Simulation summary

Crystal, Space group, System, Functional, Remark, Result
hydroxyl-covered monoclinic ZrO2(-111) with a bridging OH density of 4.5 × 10¹⁴ cm⁻², -, "F atom (bonded to B) of intact adsorbed BF3, coverage 0.75 × 10¹⁴ cm⁻²", r2SCAN ΔSCF on r2SCAN+rVV10 geometries, not checked against measurements; a bond of the surface opens, ΔBE(F 1s) vs. F bonded to B in BF3(g) -3.50 eV; initial-state contribution to the fluorine 1s chemical shift from fluorine bonded to boron in BF3 vapour -1.60 eV; final-state effect on the F 1s core-electron binding energy shift from F bonded to B in gaseous BF3 -1.90 eV
unfunctionalized (0001) face of hexagonal La2O3, -, "F atom (bonded to 3 La of the surface; F-surface La 2.38 to 2.65 Å) of reacted hexafluorobutadiene (split into 3 × F (on La) and C4F3 (on La and O)), coverage 0.83 × 10¹⁴ cm⁻²", r2SCAN ΔSCF on r2SCAN+rVV10 geometries, "not checked against measurements; other products may be lower; a little less sure, as it converged slowly", "F 1s CLS relative to the F atom bonded to C in gas-phase C4F6, d(F–C) 1.31 Å -5.87 eV; final-state (screening) part of the F 1s shift (relative to F bonded to C in gaseous C4F6, F-C 1.31 Å) -2.11 eV"
fluorinated monoclinic HfO2(001) surface with 7.6 bridging F atoms per nm², -, "F atom (bonded to C; F-C 1.37 Å; one of 3 alike) of intact adsorbed hexafluoroacetylacetone (enol), coverage 0.95 × 10¹⁴ cm⁻²", PBEsol ΔSCF on r2SCAN+rVV10 geometries, "not checked against measurements; one of several forms of this termination; the surface is metastable, as it has a lower form; at best metastable, as a reacted form is lower", "core-level F 1s binding-energy shift (relative to F bonded to C in gaseous Hhfac, F-C 1.35 Å) -1.48 eV"
fluorinated wurtzite ZnO(10-10) with 11.9 F per nm², -, "F atom (in FXe; bonded to Xe) of reacted XeF2 (split into FXe (on O) and F (on Zn)), coverage 0.75 × 10¹⁴ cm⁻²", HSE06 ΔSCF on r2SCAN+rVV10 geometries, "not checked against measurements; the surface is metastable, as it has a lower form; other products may be lower; less sure, as electrons probably drifted into a level that the hole pulls down", ΔBE(F 1s) vs. F bonded to Xe in XeF2(g) -1.10 eV
α-cristobalite SiO2(101) with 4.9 single silanols per nm², -, "F atom (in CH3F4W; bonded to W; accepting an H bond from O; one of 4 alike) of the adsorbed product of the step O-WF5* + AlMe3 → O-WMeF4* + AlMe2F (earlier: WF6 binds at O-H and loses F as HF), coverage 0.61 per nm²", PBEsol ΔSCF on r2SCAN+rVV10 geometries, not checked against measurements; the product may have lower forms, ΔBE(F 1s) vs. F bonded to W in WF6(g) -2.09 eV
(2×2)-O_hcp/Ru(0001) at θ_O = 0.25, -, "F atom (bonded to C, and to Ru of the surface) of intact adsorbed CH3F, coverage 0.99 × 10¹⁴ cm⁻²", RPBE ΔSCF on r2SCAN+rVV10 geometries, not checked against measurements, F 1s binding energy shift relative to F bonded to C in gas-phase CH3F (work function of the adsorbate-free surface added) -1.38 eV
CaF2, Fm-3m, "La on Ca's site next to a vacancy of F, charge 0, atom: F with 3 Ca at 2.39 Å and 1 La at 2.42 Å, 2.4 Å from the defect", PBEsol ΔSCF on r2SCAN geometries, "such values missed their lab check, which had only other elements", F 1s core-level binding energy shift from the defect-free crystal 0.22 eV
"bare cubic TaN(100), distorted", -, "F atom (bonded to C, and to Ta of the surface) of intact adsorbed hexafluorobutadiene, coverage 0.65 per nm²", RPBE ΔSCF on r2SCAN+rVV10 geometries, "not checked against measurements; the thin slab distorts; the surface is metastable, as it has a lower form; the slab is probably too thin, so it may be 0.4 eV off; at best metastable, as a reacted form is lower", F 1s XPS chemical shift from F in the 1.31 Å F–C bond of gas-phase C4F6 (work function of the adsorbate-free surface added) -5.00 eV